First-principles data

## bare Si0.5Ge0.5(100), with buckled dimers (p(2×2)), N atom (in C2H6N; bonded to 2 C, and to Si of the surface) of reacted HfCp(NMe2)3 (split into C9H17HfN2 (on Ge) and C2H6N (on Si)), coverage 0.82 per nm²
r2SCAN+rVV10 results
remark: one random arrangement of the alloy; other products may be lower
interatomic distance between bonded N and C atoms: 1.45 Å
nitrogen–silicon bond distance to the surface: 1.73 Å
height z (z = 0 at the top heavy atom of the adsorbate-free surface): 1.1 Å

## Si(100)-(2×1) with every dimer capped by one NH2 and one H, the NH2 groups aligned on one side of the row, N atom (bonded to 2 C and Zr; accepting an H bond from N; one of 4 alike) of intact adsorbed Zr(NMe2)4, coverage = 0.85/nm2
r2SCAN+rVV10 results
interatomic distance between bonded N and C atoms: 1.45 Å
interatomic distance between bonded N and Zr atoms: 2.11 Å
H···A hydrogen-bond length (accepted from N): 2.13 Å
height z (z = 0 at the top heavy atom of the adsorbate-free surface): 2.2 Å

## (0001) face of beta-Si3N4 bearing 6.0 NH2 and 6.0 NH species per square nanometre, N atom (in a molecule with no bond to the surface; bonded to 2 C and Ta; one of 3 alike) of intact adsorbed Ta(NtBu)(NEt2)3, coverage = 0.67/nm2
r2SCAN+rVV10 results
interatomic distance between bonded N and C atoms: 1.46 Å
interatomic distance between bonded N and Ta atoms: 2.00 Å
height z (z = 0 at the top heavy atom of the adsorbate-free surface): 3.3 Å